{"compound": "bare NiAl(110)", "system": "surface Ni atom (bonded to 6 Al and 4 Ni, and to Hf of the adsorbate; 0.2 Å below the adsorbate-free surface's top heavy atom) beside intact adsorbed HfCl4, coverage 1.08 per nm²", "method": "r²SCAN+rVV10", "shortest bond length Ni-Al [Å]": 2.41, "longest bond length Ni-Al [Å]": 2.52, "shortest bond length Ni-Ni [Å]": 2.76, "longest bond length Ni-Ni [Å]": 2.88, "bond length Ni-Hf (to the adsorbate) [Å]": 2.39}